Formula; Case; Method; Remark; Result
free-standing (100) slab of tetragonal (P42/nmc) Hf0.5Zr0.5O2 with 8 cation layers; indexed on a 3.6 × 3.6 × 5.2 Å cell, Hf and Zr in alternate planes, with 1 H2O taken up on each face per 37 Å² cell; one-shot HSE06 on r²SCAN+rVV10 orbitals and geometries; "not checked against measurements; it may have no barrier to the lower form; only metastable"; energy above the monoclinic bulk (space group P21/c), with H2O referenced to the free molecule at 0 K 302.8 meV per cation
a free-standing (110) film of 4 cation layers cut from non-polar orthorhombic (Pbcn) ZrO2; indexed on a 5.0 × 5.6 × 5.2 Å cell, with 2 H2O taken up on each face per 39 Å² cell; r²SCAN+rVV10; "not checked against measurements; the Pbcn crystal isn't quite a minimum; it may have no barrier to the lower form; only metastable"; "energy above the monoclinic bulk (space group P21/c), with H2O referenced to the free molecule at 0 K 157.8 meV per cation; E − E_min (E_min: lowest energy found for this film) 29 meV per cation"
free-standing (100) slab of tetragonal (P42/nmc) HfO2 with 8 cation layers; indexed on a 3.6 × 3.6 × 5.2 Å cell, with 1 H2O taken up on each face per 37 Å² cell; one-shot HSE06 on r²SCAN+rVV10 orbitals and geometries; "not checked against measurements; it may have no barrier to the lower form; only metastable"; energy above the monoclinic bulk (space group P21/c), with H2O referenced to the free molecule at 0 K 336.8 meV per cation